Calculated properties

Q: What does PBE give for a sheet of CrGeTe3 (-2.4% biaxial strain in its plane)?
A: The work function is 4.48 eV.

Q: What does SCAN give for a sheet of SnZnSSe (remark: doubtful)?
A: The electron affinity is 4.59 eV.